{"formula": "amorphous SiO2 with 4.1 OH per nm²", "case": "reaction O-H* + Ru(EtCp)2 → O-Ru(EtCp)* + EtCpH (Ru(EtCp)2 = bis(ethylcyclopentadienyl)ruthenium) at a full inhibitor layer of bis(dimethylamino)dimethylsilane (bound by SiMe2(NMe2)2 + H* → SiC4H12N* + C2H7N; 2.1 per nm²), less one molecule per cell,, 1.45 nm² cell, gas at 10 Pa", "xc": "transition-state theory on HSE06-D3(BJ)//r2SCAN+rVV10", "remark": "not checked against measurements; one patch of a glass that a learned potential made; the reference layer relaxed to a lower form; the slab has a lower form; with estimated vibrations", "log10 of the rate constant of desorption of the gaseous product in s⁻¹ (250 °C)": 9.0, "log10 of the reaction probability per collision (250 °C)": -21.9}
{"formula": "Si(100)-(2×1), with one H on each dimer atom", "case": "reaction Si-H* + MoO2Cl2 → Si-Cl* + MoHO2Cl, 1.18 nm² cell, gas at 10 Pa", "xc": "transition-state theory on HSE06-D3(BJ)//r2SCAN+rVV10", "remark": "not checked against measurements; a lower, reacted state exists", "log10 of the rate constant of desorption of the gaseous product in s⁻¹ (250 °C)": 12.2}